Simulation summary

VNbCSn (P-3m1), neutral carbon-site vacancy (next to 6 V), 32-atom cell | AM05 | density of states N(E) averaged over approximately EF ± 0.4 eV 0.599 states/eV per atom
In3Ag2Au5 (C2/c) | DFT-r2SCAN | density of states N(E) averaged over approximately EF ± 0.4 eV 0.291 states/eV per atom
CoGdC (P42/mmc), nitrogen at the carbon position, 1 in 8 | DFT-PBEsol | density of states N(E) averaged over approximately EF ± 0.4 eV 0.718 states/eV per atom | spin polarisation in the vicinity of the Fermi level 9.42 % | net μ_spin per cell 55.61 μB | largest atomic spin magnetic moment 6.900 μB
Ga4InAsSb4 (R3m), neutral arsenic-on-antimony antisite (site 4 of 4), 30-atom cell | r2SCAN+SOC | density of states N(E) averaged over approximately EF ± 0.4 eV 0.041 states/eV per atom
SnIn2CuAu2 (P-4m2), zinc at the copper position, 1 in 4 | DFT-HSE06 | density of states N(E) averaged over approximately EF ± 0.4 eV 0.309 states/eV per atom
SnPd5P (P4/mmm), antimony at the tin position, 1 in 4 | optB88-vdW | density of states N(E) averaged over approximately EF ± 0.4 eV 0.435 states/eV per atom
PtMg2Sr (R3m), indium at the magnesium position (site 2 of 2), 12.5% In | DFT-HSE06 | density of states N(E) averaged over approximately EF ± 0.4 eV 0.446 states/eV per atom
InFe2Zr2 (P4/mbm), titanium at the zirconium position, 1 in 12 | DFT-r2SCAN (remark: doubtful) | density of states N(E) averaged over approximately EF ± 0.4 eV 0.704 states/eV per atom | spin polarisation in the vicinity of the Fermi level -9.44 % | net μ_spin per cell 19.9 μB | largest atomic spin magnetic moment 2.385 μB
Hf4N5 (I4/m), neutral nitrogen-site vacancy (5-fold site), 36-atom cell | DFT-PBEsol | density of states N(E) averaged over approximately EF ± 0.4 eV 0.209 states/eV per atom
Ga6AuCa (P4/mmm), cadmium at the gold position, 1 in 4 | DFT (LDA) | density of states N(E) averaged over approximately EF ± 0.4 eV 0.288 states/eV per atom
AgMo7 (C2/m), lithium at the silver position, 1 in 4 | WC | density of states N(E) averaged over approximately EF ± 0.4 eV 0.734 states/eV per atom
Sn2ZnAg6 (Immm), neutral silver-site vacancy (10-fold site), 27-atom cell | DFT-PBEsol | density of states N(E) averaged over approximately EF ± 0.4 eV 0.349 states/eV per atom
Au3BaSi (I4mm), neutral gold-site vacancy (9-fold site), 25-atom cell | DFT-PBEsol | density of states N(E) averaged over approximately EF ± 0.4 eV 0.402 states/eV per atom
Ge3Si7C2 (Cm) | GFN1-xTB (tight binding) | density of states N(E) averaged over approximately EF ± 0.4 eV 0.112 states/eV per atom
Nb2Sr3O7 (I4/mmm), neutral niobium-site vacancy, 24-atom cell | r2SCAN+D3(BJ)-ATM | density of states N(E) averaged over approximately EF ± 0.4 eV 0.381 states/eV per atom
LaScC (Pmmn), Ba substituting for La, 1 in 12 | r2SCAN+D3(BJ)-ATM | density of states N(E) averaged over approximately EF ± 0.4 eV 0.790 states/eV per atom
Ca2CuN2 (I4/mmm), Ag substituting for Cu, 1 in 9 | HISS | density of states N(E) averaged over approximately EF ± 0.4 eV 0.331 states/eV per atom
In4AgAu (P4/mmm), platinum at the silver position, 1 in 4 | DFT-r2SCAN | density of states N(E) averaged over approximately EF ± 0.4 eV 0.326 states/eV per atom
Rh2CaBaGe2 (P4mm) | DFT-PBEsol | density of states N(E) averaged over approximately EF ± 0.4 eV 0.540 states/eV per atom
Ca5Mg (P-62m) | DFT (LDA) | density of states N(E) averaged over approximately EF ± 0.4 eV 1.255 states/eV per atom
W4Mo3CrC8 (Amm2), neutral Mo vacancy (site 3 of 3), 32-atom cell | MN15-L | density of states N(E) averaged over approximately EF ± 0.4 eV 0.284 states/eV per atom
NiIrNbMg (F-43m), silver at the iridium position, 1 in 8 | DFT-HSE06 | density of states N(E) averaged over approximately EF ± 0.4 eV 0.581 states/eV per atom
L12 Rh3Ta (Pm-3m), chromium at the rhodium position, 1 in 24 | rMS-RPBEl | density of states N(E) averaged over approximately EF ± 0.4 eV 0.522 states/eV per atom | spin polarisation in the vicinity of the Fermi level 2.40 % | largest atomic spin magnetic moment 2.725 μB
ReMo3Se8 (Imm2), arsenic at the selenium position (site 4 of 4), 1 in 16 | DFT (LDA) | density of states N(E) averaged over approximately EF ± 0.4 eV 0.221 states/eV per atom
Fe4ScP2 (P42/mnm), copper at the iron position, 1 in 16 | DFT-r2SCAN | density of states N(E) averaged over approximately EF ± 0.4 eV 0.534 states/eV per atom | spin polarisation in the vicinity of the Fermi level -37.82 % | net μ_spin per cell 37.13 μB | largest atomic spin magnetic moment 2.683 μB
GaCuZr4 (I422), neutral gallium-on-zirconium antisite, 24-atom cell | DFT-HSE06 | density of states N(E) averaged over approximately EF ± 0.4 eV 0.712 states/eV per atom
AlInSc (P-6m2) | DFT-PBEsol | density of states N(E) averaged over approximately EF ± 0.4 eV 0.446 states/eV per atom
Pd4Zr3Sb4 (P1), neutral antimony-site vacancy (site 3 of 4), 33-atom cell | DFT-HSE06 | density of states N(E) averaged over approximately EF ± 0.4 eV 0.267 states/eV per atom
PtFeMn6 (P4/mmm), osmium at the iron position, 1 in 4 | DFT-PBEsol (remark: doubtful) | density of states N(E) averaged over approximately EF ± 0.4 eV 1.000 states/eV per atom | spin polarisation in the vicinity of the Fermi level 1.18 % | net μ_spin per cell 6.224 μB | largest atomic spin magnetic moment 2.564 μB
Zn3Ti3N (Fd-3m), sulfur at the nitrogen position, 1 in 4 | DFT-r2SCAN | density of states N(E) averaged over approximately EF ± 0.4 eV 0.664 states/eV per atom
Heusler GaNi2Sc, lithium at the scandium position, 1 in 8 | TM | density of states N(E) averaged over approximately EF ± 0.4 eV 0.668 states/eV per atom
SnSi3 (Pm) | HSE12s | density of states N(E) averaged over approximately EF ± 0.4 eV 0.080 states/eV per atom